Calculated properties

- Cd4SSe2Te (P3m1): Stillinger-Weber (force field) elastic constant C44 27.06 GPa, Poisson's ratio (Hill average) 0.265, longitudinal speed of sound in a polycrystal 3.978 km/s, transverse speed of sound in a polycrystal 2.250 km/s, elastic Debye temperature 244.2 K